Simulation summary

Sn6H16O4P2 (No. 2); rVV10 (remark: without LO-TO splitting); highest Γ-point phonon frequency 3180 cm^-1
CO2 (No. 225); HSE06 (remark: doubtful: it includes the strain energy of another functional's geometry); ΔH_f 2.89 eV/atom
ordered Ta0.2Nb0.8N (No. 166), at 6 GPa; r2SCAN; lattice constant a 3.101 Å; c 37.97 Å; mass density 9.808 g/cm^3; average nearest-neighbor distance 2.183 Å
WZr3 (No. 71); PBEsol; S-wave velocity of the polycrystalline material 2.210 km s⁻¹; Debye temperature from elastic constants 270.3 K
RbAlAsH (P63mc); HSEsol; calculated smallest direct gap 2.959 eV; hole effective mass (harmonic mean over directions) 0.359 m_0
Ba2Au2Sn (C2/c); r2SCAN; lattice constant a 11.14 Å; unit cell dimension b 6.257 Å; c 9.024 Å; mass density 8.641 g/cm^3; average nearest-neighbor distance 3.061 Å; β (conventional cell) 105.9 °
Co3Ti3GeSi2 (No. 174), +3% uniaxial strain along [0001]; r2SCAN; volume 13.1 Å^3/atom
TiGd3O (No. 115); MACE-MPA-0 (machine-learned potential); volume 22.6 Å^3/atom
C4H10Cl2N6O4Zn (No. 14), at 2 GPa; LDA; calculated band gap E_g 4.38 eV
ZnKP (No. 187); r2SCAN; Hill-averaged shear modulus G_H 29.04 GPa; modulus of elasticity (Hill average) 70.63 GPa; C11 125.9 GPa; C12 34.60 GPa; C13 8.16 GPa
IrW4MoTa6 (No. 44); PBEsol; density of states within about 0.4 eV of the Fermi energy 0.499 states/eV per atom
Sc3InAlN5 (R3m); HSE06; calculated band gap E_g 1.99 eV
Pt2Ag7 (No. 139); PET-OMat-S (machine-learned potential) (remark: without LO-TO splitting); highest Γ-point phonon frequency 169 cm^-1
tetragonal CrB, at 15 GPa; r2SCAN; volumetric strain -4.114 %
GaAlTe2 (P-6m2); r²SCAN+rVV10; ΔH_f -0.42 eV/atom
V4Pd5Pt3 (C2); LDA; calculated band gap E_g 0.00 eV